DFT results

1. hydrogenated amorphous silicon nitride (SiN:H) with 20% H (modelled as Si44N62H26), one He atom, at one cell's bottleneck, in a ring of 6 Si and 6 N atoms, centred 1.65 Å from the nearest atom of the undisturbed glass, closest contact He to H 1.76 Å: r2SCAN on r2SCAN+rVV10 geometries (remark: not checked against measurements; the glass is a bond-switching model) percolation barrier for permeation through the glass, measured from the free gas 1.08 eV, migration energy E_m (deepest site to the peak of the lowest-barrier path across the glass) 0.99 eV
2. monoclinic HfO₂ [P2₁/c, #14], C-C pair (C_O–C_O), charge +2, on the O site with 3 Hf at 2.04 to 2.14 Å, atom: C with 1 C at 1.25 Å and 3 Hf at 2.35 to 2.69 Å, part of the defect: HSE06 ΔSCF on r2SCAN geometries (remark: such values missed their lab check) C 1s core-level shift with respect to the carbon interstitial in the +4 charge state -7.91 eV
3. bond cleavage in adsorbed CO₂ yielding CO* + O* on the Mo/Si termination of tetragonal MoSi₂(110): harmonic transition-state theory on rev-vdW-DF2 (remark: this method missed its lab check on barriers) log10(k_f/s⁻¹) at 200 °C 10.8, log10(k_f/s⁻¹) at 300 °C 11.3, log10(k_f/s⁻¹) at 400 °C 11.6, log10 of the site-normalized backward rate constant in s⁻¹ at unit coverages, 300 °C -2.0, log₁₀ of the surface reaction probability per collision from the gas phase at 300 °C 0.0
4. 4H-SiC(112̄0):H, reaction SiH2(g) + H* → SiH3* (insertion in a surface bond) at a surface Si atom, 1.07 nm² surface cell: ωB97M-V//r2SCAN+rVV10 (remark: not checked against measurements) E_a (relative to the adsorbed state) 0.17 eV, activation energy for the back reaction 1.68 eV
5. ilmenite BaSnO₃, SG R3̄, σ_ij = 0: HSE06 on r2SCAN+rVV10 geometries (remark: not checked against measurements; the ilmenite-type cell's phonons weren't tested) computed energy gap 4.49 eV
6. AlHCl₂* on Al-terminated Al₃Ta(110): optB88-vdW//rev-vdW-DF2 (remark: the same calculation in rev-vdW-DF2 missed its lab check) E_ad (negative = bound) -2.14 eV, E_form (ref. Al(s), HCl(g), H₂(g)) -4.05 eV
7. reaction H2* → 2 H* on Al-terminated θ-CuAl2(001) precovered with 8.2 CH3 per nm², surface cell area 1.46 nm²: optB88-vdW//rev-vdW-DF2 (remark: the same calculation in rev-vdW-DF2 missed its lab check on clean surfaces' barriers; the surface itself rearranges) forward barrier E_a,fwd, referenced to the adsorbed reactant 1.00 eV, E_a of the reverse step, with the products adsorbed apart as the reference 1.37 eV, TS energy vs. gas-phase reactant 0.92 eV, coverage-induced shift of the transition-state energy from its clean-surface value, both relative to the gas phase 0.31 eV
8. β-Si3N4(0001) with 6.0 F and 6.0 NH per nm², after replacing 2.0 N per nm² by 3 F each, 1.50 nm² cell: HSE06//r2SCAN+rVV10 (remark: a rebuilt layer, which a real surface needn't reach) vacuum-level shift ΔE_vac from the unmodified surface, with the slab-interior potential as reference 0.58 eV
9. bare amorphous Al2O3, C atom (in C2H6Al; bonded to 3 H and Al, and to Al of the surface) of reacted AlMe3 (split into C2H6Al (on Al and O) and CH3 (on Al)), coverage 0.90 per nm²: HSE06 ΔSCF on r2SCAN+rVV10 geometries (remark: its lab check passed, but had no case like this; one small patch, and a learned potential made the glass; other products may be lower) E_B(C 1s) (adsorbate-free surface E_vac = 0, calibrated to one experimental line) 290.65 eV
10. gaseous FeF2(CO)3⁺, cation of: tricarbonyldifluoroiron: ωB97M-V//ωB97X-D3(BJ) (remark: a ground state's spin is unsure) spin multiplicity of the lowest electronic state 6
11. gaseous GeMeCl2⁺, singlet, cation of: dichloro(methyl)germanium: ωB97X-D3(BJ) zero-point energy 1.081 eV, lowest vibrational frequency in the harmonic approximation 27 cm^-1, largest harmonic wavenumber 3199 cm^-1
12. the gas-phase insertion BCl3 + SiF2 → BCl2SiClF2: ωB97X-D3(BJ) internuclear distance R(B-Cl) of the ruptured bond in the reaction product 3.30 Å, Mayer bond order of the broken B-Cl bond in the product 0.04, length of the new boron–silicon bond in the reaction product 2.00 Å, Mayer bond order of the new B-Si bond in the product 0.91, length of the new silicon–chlorine bond in the reaction product 2.03 Å, Mayer bond order of the new Si-Cl bond in the product 1.21
13. indium gallium oxide (amorphous, 1 In per 2 Ga), In atom (bonded to 5 O at 2.05 to 2.28 Å), defect-free, melt-quenched sample 1: LAK on r2SCAN geometries (remark: such values missed their lab check, which had only other elements; a learned potential made the glass) C_Q(¹¹⁵In) -203 MHz
14. indium zinc oxide (amorphous, 5 In per 1 Zn), In atom (bonded to 4 O; to 6 O without the defect; 2.79 Å from the defect) at an O vacancy holding one H (charge +1; as H on metal; the missing O was bonded to 3 In and 1 Zn; nearest metals In at 2.0 Å, Zn at 2.5 Å, In at 2.6 Å, In at 2.8 Å and In at 3.0 Å): LAK on r2SCAN geometries (remark: such values missed their lab check, which had only other elements; a learned potential made the glass) C_Q(¹¹⁵In) 355 MHz
15. Ga₂O₃ in the amorphous phase, O atom (neighbours Ga at 1.89 Å (which has 5 O), Ga at 1.89 Å (4 O), Ga at 1.94 Å (4 O); 2.77 Å from the defect) at an O vacancy (charge +1; the missing O was bonded to 3 Ga; nearest metals Ga at 1.7 Å, Ga at 2.1 Å, Ga at 2.4 Å, Ga at 2.6 Å and Ga at 3.3 Å): HSE06 on r2SCAN geometries (remark: not checked against measurements; a learned potential made the glass; this form is never the stable one in HSE06) isotropic ¹⁷O hyperfine constant a_iso -73.0 MHz, ¹⁷O hyperfine tensor eigenvalue closest to zero -62.2 MHz, intermediate-magnitude principal value of the ¹⁷O hyperfine tensor -62.7 MHz, largest-magnitude principal component of the oxygen-17 hyperfine interaction -94.0 MHz
16. cobalt at a Σ7 (321)[1̄11] symmetrical tilt grain boundary in body-centered cubic tungsten, dopant on W site, 5.32 dopant atoms/nm²: r²SCAN (remark: the solute changed the boundary's structure) d_min(Co-W) 2.37 Å, min. Co-Co interatomic distance, d_min 2.74 Å, QTAIM (Bader) atomic charge of the Co solute -0.53 e, increase in normal expansion over the pure, solute-free grain boundary -0.38 Å
17. bixbyite In₂O₃ [Ia3̄, #206], Bi incorporated on the In sublattice, In site, CN = 6 (O), d_avg = 2.19 Å, M = 1 μB (q = +1), 0 μB (q = 0): DD-r2SCAN + one-dimensional multiphonon theory with HSE06 coupling (remark: from an extrapolated curve; near or past the s-wave limit, so it only shows fast capture; such values missed their lab check badly, and real capture can be far faster) σ_n (direct multiphonon, 300 K, q = +1) 2.4e-13 cm²
18. amorphous oxide with a metal composition of In:Ga:Zn = 10:1:1, In atom (bonded to 5 O; to 6 O without the defect; 2.63 Å from the defect) at an O vacancy (charge +2; the missing O was bonded to 3 In and 1 Zn; nearest metals In at 2.5 Å, In at 2.5 Å, In at 2.6 Å, Zn at 2.7 Å and In at 3.3 Å): r²SCAN (remark: such values missed their lab check, which had only other elements; a learned potential made the glass) C_Q(¹¹⁵In) 265 MHz, quadrupolar asymmetry 0.48
19. gas-phase ion-pair formation e⁻ + GeMe3(OSiH3) → GeMe2(OSiH3)⁺ + CH3⁻ + e⁻: B2GP-PLYP-D3(BJ)//ωB97X-D3(BJ) (remark: not checked against measurements) thermochemical reaction threshold ΔE(0 K) 9.88 eV
20. amorphous Al₂O₃/amorphous InGaZnO₄ heterostructure, Al atom (bonded to 1 F at 1.73 Å and 3 O at 1.74 to 1.75 Å; bonded to the added F; 3.7 Å into the amorphous Al2O3 from the interface) at an O vacancy with added F (charge +1; 2.3 Å into the amorphous Al2O3 from the interface) in a stack: PBEsol ΔSCF on HSE06 geometries (remark: atoms' shifts narrowly missed their lab check; one small model of the interface; the frozen core made Al's shifts 12% off in test molecules) ΔBE(Al 2p) vs. the interior mean of defect-free amorphous Al₂O₃ 0.25 eV, aluminum 2p chemical shift excluding final-state screening, referred to the average photoemission line inside the amorphous Al₂O₃ film without the defect 0.07 eV, final-state contribution to the Al 2p core-level shift relative to the mean line inside defect-free amorphous Al₂O₃ 0.18 eV
21. amorphous oxide with a metal composition of In:Ga:Zn = 1:3:6, O atom (bonded to 2 Ga and 1 Zn; 3.45 Å from the defect) at an O vacancy (charge +2; the missing O was bonded to 1 In and 2 Zn; nearest metals In at 2.3 Å, Zn at 2.6 Å, Zn at 2.9 Å, Zn at 2.9 Å and Zn at 3.1 Å): HSE06 on r2SCAN geometries (remark: such values missed their lab check; a learned potential made the glass) ¹⁷O quadrupole coupling C_Q (eQV_zz/h) 4.93 MHz
22. GaInZnO₄ [R3m, #160], Li incorporated on the Ga sublattice, single-mode RTA at T = 300 K, ordered approximant, net defect charge -2 e, 1×10²⁶ defects/m³, e-ph scattering omitted: HSE06 (partly with r2SCAN force constants) + T-matrix and Boltzmann transport (remark: the same calculation in r2SCAN missed its lab check on dopants that give free carriers; the defect's scattering is probably a little low; the real, disordered material conducts heat much less well) vibrational frequency below which modes carry 50% of the phonon heat flux 1.6 THz, phonon MFP Λ at κ_cum/κ_L = 50% 190 nm
23. orthorhombic Ni₃Sb, in the setting with a < b: HSE06 (remark: not checked against measurements; this method has a lower state, which isn't used) Sharvin conductance per unit area through the (111) plane 0.908 ×10¹⁵ S/m², average Sharvin conductance per unit area over all plane orientations 0.885 ×10¹⁵ S/m²
24. first transition state of the Si-N bond-breaking wet-etch reaction of Si(NHSiH₃)₂(OH)-NHSiH₃ (SiN_x cluster model) with aqueous OH⁻, 3 further explicit waters, etchant at 1 mol/L, associative path; at this point: Si-O forms: B3LYP-D4/C-PCM Si(central)–N(leaving) bond length 1.725 Å, imaginary frequency (absolute value) 138 cm^-1, bond-forming Si–O distance 2.491 Å, bond angle between the attacking and departing groups 81 deg
25. Si, Mn-B pair (Mnᵢ–B_Si), minimum-energy configuration at every charge state: r²SCAN (1+/0) defect level above the top of the valence band 0.37 eV, pressure coefficient of the energy separation from the VBM up to the (+1/0) level -22 meV/GPa, pressure coefficient of the energy separation from the (+1/0) level up to the CBM 4 meV/GPa
26. PH2 adsorbed on Al/Ir-terminated IrAl(110): optB88-vdW//rev-vdW-DF2 (remark: the same calculation in rev-vdW-DF2 missed its lab check) formation energy referenced to gas-phase PH₃ and H₂ -1.84 eV
27. gas-phase reaction Mg(SiH3)2 → Mg(SiH3) + SiH3: a collision-limit estimate on PBE0-D3(BJ) (remark: not checked against measurements) log10 k_∞ (s⁻¹), upper bound, 200 °C -8.6, log10 k_∞ (s⁻¹), upper bound, 300 °C -4.1, log10 k_∞ (s⁻¹), upper bound, 400 °C -0.9
28. nitrogen-doped polar orthorhombic ZrO₂ (space group Pca2_1), N on 3.12% of anion sites, compensating V_O on 1.56% of O sites, single-domain (001)-oriented film, +2% biaxial strain, Zr₃₂O₆₁N₂ supercell, axis 1 along the long axis, axis 3 along the polarization referenced to fluorite: PBEsol (remark: not checked against measurements) stiffness coefficient C44 74 GPa, stiffness coefficient C55 65 GPa, stiffness coefficient C66 91 GPa
29. amorphous Si2N2O, reaction Si-N + NH3 → Si-NH2 + H-N of one molecule with one Si-N bond, at one 1.75 Å bond picked as typical, with the attacked Si bonded to 4 N, and the leaving N to 3 Si at angles of 90° and 151° to the bond: r2SCAN on r2SCAN+rVV10 geometries (remark: barely checked against measurements; a learned potential made the glass; other bonds change too; probably about 0.2 eV too low, to judge by coupled cluster on molecules; the highest of 2 saddles; includes the molecule's move from another atom, where it may react more easily; leaves out any barrier to the bond's final parting) barrier height from the molecule's lowest-energy configuration adjacent to the bond 2.49 eV
30. Ce-substituted Pca2₁ ZrO₂, 18.8% of cation sites, unstressed, one Zr₂₆Ce₆O₆₄ SQS, uniform polarization inversion, SA-type oxygen displacement across the cation planes, Pbcm structure on the path: r2SCAN+rVV10 (remark: not checked against measurements) transition-state energy for polarization switching, relative to the initial polar state 120.7 meV per formula unit, energy of the switched state referenced to the as-built state, dopants staying on the same sites 1.2 meV per formula unit, spontaneous polarisation along c, taken as half the switched charge 74.6 μC/cm²
31. atomic Al adsorbed on Al/Ni-terminated NiAl(110) precovered with 12.8 Al per nm², surface cell area 0.94 nm²: rev-vdW-DF2 Bader charge on the adsorbate (net) -0.01 e, ΔWF on adsorption -0.22 eV, ω_max of the adsorbate (harmonic) 264 cm^-1
32. substitutional Ge at a lattice site 2.2 Å below the stepped Rh(211) surface: BEEF-vdW on rescaled rev-vdW-DF2 geometries (remark: the same calculation in rev-vdW-DF2 missed its lab check on pure metals) energy to replace one rhodium atom with germanium using the elemental solids as reservoirs -0.99 eV, energy of segregation from the corresponding site 4.5 Å deep to this site (negative if favorable) -0.38 eV